Crystal; Symmetry; lab value; Theory; Result
NaTmGeO4; Pnma; -; r²SCAN shifted to the HSE06 gap; "n (E ∥ a, λ = 589 nm) 1.75; RI at 589 nm (along b) 1.73; c-axis refractive index at 589 nm 1.74"
Bi4Sb2S9; C2/c; -; r²SCAN shifted to the HSE06 gap with spin–orbit coupling; "index of refraction at 589 nm approximately perpendicular to the bc-plane 4.04; index of refraction at 589 nm for light polarized 8° from the c-axis 4.36; RI at 589 nm (along b) 4.66"
TaF5; Pnma; -; r²SCAN+rVV10 shifted to the HSE06 gap; "n (E ∥ a, λ = 589 nm) 1.52; RI at 589 nm (along b) 1.52; c-axis refractive index at 589 nm 1.53"
Sn2OBrF; Cmme; -; r²SCAN shifted to the HSE06 gap; "n (E ∥ a, λ = 589 nm) 2.52; RI at 589 nm (along b) 2.46; c-axis refractive index at 589 nm 2.50"
GdOF; P4/nmm; GdOF (phase not stated): refractive index = 1.8 (at 589 nm); r²SCAN shifted to the HSE06 gap; "real part of the refractive index at 589 nm with the electric field perpendicular to c 1.83; c-axis refractive index at 589 nm 1.77"
RbSnIO6; P6322; -; r²SCAN shifted to the HSE06 gap; "real part of the refractive index at 589 nm with the electric field perpendicular to c 1.75; c-axis refractive index at 589 nm 1.70"
BaAgNpO5; C2/c; -; r²SCAN shifted to the HSE06 gap; "RI at 589 nm (vibration direction 19° from a) 2.21; index of refraction at 589 nm for light polarized 45° from the c-axis 2.32; RI at 589 nm (along b) 2.36"
Li3VSiO4(CO3); P2_1/m; -; r²SCAN+U shifted to the HSE06 gap; "RI at 589 nm (vibration direction 39° from a) 1.67; refractive index at 589 nm in a direction 3° from the b axis 1.68; index of refraction at 589 nm for light polarized 34° from the c-axis 1.75"